First-principles data

According to r²SCAN with spin–orbit coupling, CB electrons in C10H8CdCl2N2 (space group Pban) (remark: The electrons are so heavy that they may hop rather than move in bands, which the calculation assumes) has a Seebeck coefficient S at T = 900 K and doping concentration 1e+18 cm⁻³ of -755 μV/K, a Seebeck coefficient S at T = 900 K and doping concentration 1e+19 cm⁻³ of -557 μV/K, a Seebeck coefficient S at T = 900 K and doping concentration 1e+20 cm⁻³ of -358 μV/K and a Seebeck coefficient S at T = 900 K and doping concentration 1e+21 cm⁻³ of -151 μV/K.

According to DFT-r2SCAN, Mg14CdZnO16 (space group P4/mmm) has an averaged Mg self-IFC of 178 N/m, an averaged Cd self-IFC of 263 N/m, an averaged Zn self-IFC of 151 N/m and an averaged O self-IFC of 187 N/m.

At the DFT-r2SCAN level, KAgNpS3 (space group Cmcm) (absolute temperature 300 K) shows a lattice thermal conductivity of 1.9 W/m·K, a lattice thermal conductivity κ_pure of isotopically pure material of 1.9 W/m·K, a lattice thermal conductivity at a crystallite size of 100 nm of 1.4 W/m·K, a phonon thermal diffusivity D_ph of 1.2 mm²/s, an isochoric heat capacity Cv of 1.55 MJ/(m³ K) and a specific-heat-weighted anharmonic phonon linewidth in percent of frequency of 3.6.

According to DFT-r2SCAN, RhSbP (space group P21/c) has a strongest IR peak position of 304 1/cm, an I_IR of the strongest band of 421 km/mol, a ΣI_IR of 1584 km/mol and a maximum polar-mode LO frequency ω_LO of 405 1/cm.

At the r²SCAN+U level, BaNiO2 (space group Cmcm) shows an upper limit of the phonon spectrum of 628 1/cm, a highest LO phonon frequency at Γ of 628 1/cm, a ⟨ω_ph⟩ of 301 1/cm, a Debye temperature Θ_D based on the mean phonon frequency ⟨ω⟩ of 576 K, a maximum phonon gap width Δω_max of 0 1/cm and an E_ZPE of 55.9 meV/atom.

At the DFT-r2SCAN level, HgGa4As4S (space group R3m) (absolute temperature 600 K) shows a median heat-carrier MFP of 11 nm, a median v_g of heat-carrying phonons of 2.1 km s⁻¹ and a median relaxation time of heat-carrying phonons of 5.5 ps.

At the DFT-r2SCAN level, LiSr3Be3(BO3)3F4 (space group R3m) shows a vibrational free energy at 50 K of 93 meV/atom, a vibrational free energy at 100 K of 91 meV/atom, a vibrational free energy at 200 K of 83 meV/atom, a vibrational free energy at 298 K of 69 meV/atom, a vibrational free energy at 600 K of -5 meV/atom and a vibrational free energy at 1000 K of -155 meV/atom.

According to DFT-r2SCAN, SrMg3(CO3)4 (space group R32) has an energy above the ground-state hull of 13 meV/atom, a cohesion energy of 5.83 eV atom⁻¹ and a theoretical density of 3.18 g/cc.

At the r²SCAN+U level, MnVO3 (space group P-1) shows an upper limit of the phonon spectrum of 759 1/cm, a highest LO phonon frequency at Γ of 759 1/cm, a ⟨ω_ph⟩ of 359 1/cm, a Debye temperature Θ_D based on the mean phonon frequency ⟨ω⟩ of 689 K, a maximum phonon gap width Δω_max of 0 1/cm and an E_ZPE of 66.8 meV/atom.

At the r²SCAN+U and HSE06 level, BiMg2FeO6 (space group R3) shows a C15 of -6.6 GPa.

According to r²SCAN+U, VSiO3 (space group C2/c) (absolute temperature 300 K) has a frequency at which the normalised accumulated lattice thermal conductivity for 100 nm crystallites reaches 50% of 125 1/cm and a frequency at which the normalised accumulated lattice thermal conductivity for 100 nm crystallites reaches 90% of 289 1/cm.

According to r²SCAN with spin–orbit coupling, hole carriers in CsHgBr3 (space group P3121) has a Seebeck coefficient S at T = 300 K and doping concentration 1e+18 cm⁻³ of 589 μV/K, a Seebeck coefficient S at T = 300 K and doping concentration 1e+19 cm⁻³ of 391 μV/K, a Seebeck coefficient S at T = 300 K and doping concentration 1e+20 cm⁻³ of 200 μV/K and a Seebeck coefficient S at T = 300 K and doping concentration 1e+21 cm⁻³ of 32 μV/K.

At the r²SCAN with spin–orbit coupling level, CB electrons in Li4P4O8N4H4·4H2O (space group P-1) shows a Seebeck coefficient S at T = 300 K and doping concentration 1e+18 cm⁻³ of -426 μV/K, a Seebeck coefficient S at T = 300 K and doping concentration 1e+19 cm⁻³ of -233 μV/K and a Seebeck coefficient S at T = 300 K and doping concentration 1e+20 cm⁻³ of -79 μV/K.

At the DFT-r2SCAN level, Sc4O (space group Cmce) shows a slope of ω(P) for the highest-energy phonon of 9.1 cm-1/GPa, a Grueneisen coefficient of the highest-lying vibrational mode of 1.93, a γ_min for phonon modes with ω ≥ 50 cm-1 of -0.1 and a bulk modulus B of 80 GPa.

At the DFT-r2SCAN level, Ba5SrO6 (space group C2/m) shows a temperature derivative of the conduction band minimum energy at 300 K without thermal expansion of 0.05 meV/K, a CBM ZPR (fixed lattice) of -111 meV and a CB edge energy shift ΔE_c at 300 K excluding lattice expansion of -77 meV.

At the r²SCAN+rVV10 level, Sr3LaP3 (space group P213) shows a volume of 28 Å³/atom.

At the DFT-r2SCAN level, Ag5BS4 (space group Pmmn) shows a square root of the a-axis mean-square displacement of S at 298 K of 0.109 angstrom, a b-axis RMS displacement of S at 298 K of 0.120 angstrom and an rms displacement of S along c at 298 K of 0.108 angstrom.

According to r²SCAN+rVV10, CsTbSiS4 (space group P212121) has a root-mean-square displacement of Cs along one axis at 0 K of 0.051 angstrom, a root-mean-square displacement of Tb along one axis at 0 K of 0.037 angstrom, a root-mean-square displacement of Si along one axis at 0 K of 0.049 angstrom and a root-mean-square displacement of S along one axis at 0 K of 0.054 angstrom.

At the HSE06 with spin–orbit coupling level, hole carriers in ZrTi2Ni9 (space group R-3m) shows a Seebeck coefficient S at T = 900 K and doping concentration 1e+18 cm⁻³ of 16 μV/K, a Seebeck coefficient S at T = 900 K and doping concentration 1e+19 cm⁻³ of 16 μV/K, a Seebeck coefficient S at T = 900 K and doping concentration 1e+20 cm⁻³ of 17 μV/K and a Seebeck coefficient S at T = 900 K and doping concentration 1e+21 cm⁻³ of 28 μV/K.

According to DFT-r2SCAN, Mg5Ga2 (space group Ibam) has a superconducting transition temperature for μ* = 0.10 of 0.62 K and a superconducting transition temperature for μ* = 0.16 of 0.00 K.

According to r²SCAN+rVV10 and r²SCAN, Cd2SeS (space group P-4m2) has a C11 of 84.5 GPa, a C12 of 38.2 GPa, a C13 of 53.0 GPa, a C33 of 69.1 GPa, a C44 of 22.3 GPa and a C66 of 8.2 GPa.

At the r²SCAN+rVV10 level, LaY2ScSe6 (space group R3) (absolute temperature 300 K) shows a phonon frequency below which 50% of the heat is carried of 28 1/cm and a phonon frequency below which 90% of the heat is carried of 107 1/cm.

At the r²SCAN and HSE06 level, GdBiO3 (space group Cm) shows a maximum polar-mode LO frequency ω_LO of 632 1/cm.

At the HSE06 with spin–orbit coupling level, hole carriers in Pb2As3O6Br (space group P21/m) shows a Seebeck coefficient S at T = 900 K and doping concentration 1e+18 cm⁻³ of 771 μV/K, a Seebeck coefficient S at T = 900 K and doping concentration 1e+19 cm⁻³ of 572 μV/K, a Seebeck coefficient S at T = 900 K and doping concentration 1e+20 cm⁻³ of 375 μV/K and a Seebeck coefficient S at T = 900 K and doping concentration 1e+21 cm⁻³ of 186 μV/K.